Calculated properties

When Vac_Sr^{×} in Al5Ag2Sr (Immm) (32-atom simulation cell, with respect to the elemental phases) is calculated with r²SCAN+SOC, the formation energy E_f is 3.07 eV.
When a neutral S-on-Te antisite (site 1 of 2) in Li2In2STe3 (C2) (32-atom cell, from the pure elements) is calculated with DFT (PBEsol), the formation energy E_f is -0.54 eV.
When a neutral Te-on-Ca antisite in Ca3LaY3Te8 (R-3m) (30-atom cell, from the pure elements) is calculated with PET-OMAD-S (machine-learned potential) (remark: doubtful: the cell, or its vacuum, may be too small for this result), the formation energy E_f is 2.63 eV.
We ran MACE-MPA-0 (machine-learned potential) on a neutral In interstitial in In3Ga4AlN8 (Pm) (32-atom cell, from the pure elements) and found that its formation energy E_f is 5.44 eV.